Computed values

## surface Si vacancy on Pd/Si-terminated Pd2Si(10-10) (Fe2P structure), ideal cut, lowest-energy termination
PBEsol results
remark: the same calculation in r2SCAN missed its lab check on pure metals' adatoms; the crystal distorts easily, so it may depend on the cell
energy barrier to migration parallel to [001]: 1.53 eV
E_f + E_m, diffusion ∥ [001], stoichiometric, 300 °C: 2.13 eV

## an adatom of O on free-standing monolayer 2H-MoTe2
rev-vdW-DF2 results
thermodynamically stable charge state with the Fermi level at mid-gap: 0.00 e

## layer of (100)-oriented o-Hf0.5Zr0.5O2 with an amorphous SiO2 underlayer, Zr atom (bonded to 7 O at 2.03 to 2.26 Å; 5.4 Å from the defect's centre; 6.3 Å into the orthorhombic Hf0.5Zr0.5O2 from the interface) at interstitial H (charge +1; 2.2 Å into the orthorhombic Hf0.5Zr0.5O2 from the interface) in a stack
HSE06 ΔSCF results
remark: atoms' shifts narrowly missed their lab check; one small model of the interface; the alloy is an ordered stand-in
core-level Zr 3d binding-energy shift (relative to the mean line inside the orthorhombic Hf0.5Zr0.5O2 without the defect): 0.15 eV

## clean W(110) single-crystal surface, ordered monolayer of the phosphonic acid C8H19O3P (R-PO(OH)2 → RPO3* + H2, R = octyl), 3.54 molecules per nm², 1 per cell
BEEF-vdW on rev-vdW-DF2 geometries results
remark: this kind of calculation missed its lab check; such changes were mostly too negative
coating-induced work function change: -1.49 eV

## ZnInGaO4 (space group R3m, No. 160), point defect Fe(Zn), ordered model, charge +1, 5 unpaired electrons
r²SCAN results
on-site spring constant k_min of iron in the most compliant direction: 17.1 eV/Å²
on-site force constant of Fe along the intermediate principal axis: 19.0 eV/Å²
maximum principal value of the onsite force-constant tensor Φ_ii of the iron atom: 19.0 eV/Å²

## isolated neutral Ge–Ir atom pair, lowest electronic state found, head-on collision, by centre-of-mass energy
scalar-relativistic ωB97M-V results
remark: not checked against measurements
distance of closest approach r_0 at E = 1000 eV: 0.670 angstrom
distance of closest approach r_0 at E = 3000 eV: 0.4964 angstrom

## a-In2O3, O atom (bonded to 4 In at 2.07 to 2.47 Å), defect-free, quenched sample 1
HSE06 on r²SCAN geometries results
remark: such values missed their lab check; a learned potential made the glass
¹⁷O NMR quadrupolar coupling parameter C_Q: 5.83 MHz

## amorphous Ga-Zn oxide (Ga:Zn = 5:1), Ga atom (bonded to 5 O; to 4 O without the defect; 2.47 Å from the defect) at interstitial H (charge +1; as a hydroxyl; nearest metals Ga at 2.3 Å, Ga at 2.4 Å, Ga at 2.5 Å, Ga at 2.5 Å and Ga at 3.1 Å)
LAK on r²SCAN geometries results
remark: such values missed their lab check; a learned potential made the glass
gallium-71 quadrupolar coupling C_Q: 23.5 MHz

## a free-standing (-201) film of 6 cation layers cut from β (C2/m) Ga2O3, indexed on a 12.2 × 3.0 × 5.8 Å cell, 2×1 cell, with 2 × (O replaced by 2 F) on each face per 45 Å² cell
LDA on r²SCAN+rVV10 geometries results
remark: not checked against measurements
surface energy γ (mean of both faces, relative to the crystal and free HF and H2O at 0 K): -0.17 J/m²
energy relative to the bulk β (C2/m) phase and free HF and H2O at 0 K: -38.9 meV per cation
ΔE_rxn per O exchanged for 2 F (clean-slab reference, HF consumed, H2O formed, negative if favored): -1.738 eV
size of the vacuum-level shift from one face to the other: 0.00 eV

## oxygen vacancy in 1:4:1 amorphous In-Ga-Zn oxide (In:Ga:Zn cation ratio), mean over sites, Fermi level at the conduction band minimum, against ½O2
HSE06 results
remark: a learned potential made the glass; not checked against measurements
formation energy in charge state +2: 4.08 eV

## HfO2 (amorphous), reaction Hf-O + CH3OH → Hf-OCH3 + H-O of one molecule with one Hf-O bond, at one 2.12 Å bond picked as typical, with the attacked Hf bonded to 6 O, and the leaving O to 4 Hf at angles of 89°, 102° and 137° to the bond
PBE0-D3(BJ) on r²SCAN+rVV10 geometries results
remark: a learned potential made the glass
calculated gamma-point energy gap of the simulation cell before exposure to the molecule: 6.33 eV

## H_i near the a-HfO2/a-SiO2 interface, 4.0 Å into the amorphous SiO2 from interface 2, bonded to 1 O at charge +1, bonded to 1 Si at charge -1
HSE06 results
remark: one site in one model; a metastable level; its depth differs with its charge; this method missed its lab check; includes rebonding
mass-weighted displacement ΔQ between charge states +1 and 0: 6.9 amu^½ Å